DFT results

When ordered YInSe₀.₅S₂.₅ in Cm is calculated with r2SCAN+D3(BJ), the electron band mass is 0.22 m0. When BaSrCrO₄ in P2₁/m is calculated with r2SCAN+rVV10, the electron band mass is 1.34 m0. We ran optPBE-vdW on an ultrathin sheet of Ca₂MnBr₆ in C2/m (2-layer) and found that its electron band mass is 1.66 m0. We ran DFT-PBEsol on Cs₅KS₆ in Amm2 and found that its electron band mass is 0.57 m0. When Ge4SSe3 in Cmc21 is calculated with rev-vdW-DF2, the electron band mass is 0.25 m0. When ordered K₀.₅Na₀.₅TaO₃ in P4/mmm is calculated with DFT (r2SCAN), the electron band mass is 0.42 m0. We ran HISS on GeI₂ in R-3m and found that its electron band mass is 0.30 m0. We ran DFT (r2SCAN) on Fe₄AsP₃Se₄ in P1 and found that its electron band mass is 1.88 m0.